Computed values

Q: What does HSE06 on r²SCAN geometries give for a Zn atom (bonded to 4 O; 2.88 Å from the defect) at an O vacancy holding two H (charge +2; as one H on metal and a hydroxyl; the missing O was bonded to 2 In and 2 Zn; nearest metals Zn at 1.9 Å, Zn at 1.9 Å, In at 2.6 Å, In at 2.9 Å and Zn at 3.3 Å) in amorphous In-Zn oxide (In:Zn = 1:5) (remark: such values missed their lab check; a learned potential made the glass)?
A: The ⁶⁷Zn quadrupole coupling constant (C_Q) is 24.1 MHz.